Simulation summary

According to r²SCAN, Be4P6N12Te (space group I-43m) has a volume per atom of 10.8 Å³ per atom.

According to GGA-PBEsol, Ag₂HfCl₆ (space group P3̄1m, no. 162) has a calculated direct band gap of 2.63 eV.